DFT results

compound  symmetry  method  Y 4d PDOS per atom integrated over occupied states  C 2p PDOS per atom integrated over occupied states  carbon 2p band centre (filled states only, valence band top at zero) [eV]
Y4C3  I-43d  r²SCAN  1.9  3.4  -1.55